- In4AlP3As2 (space group Cm): PBEsol mean atomic volume 25.2 Å^3/atom
- GaAlB2N4 (space group P3m1), (11-20) surface, 7.2 Å film: PBE IP 5.07 eV
- NiSi2 (nickel disilicide), slab model of the (111) surface, about 12 Å thick, with V for the outermost Si: PBEsol work function Φ 3.96 eV
- La2B3C (space group No. 38): PBEsol formation energy from the elements 0.35 eV per atom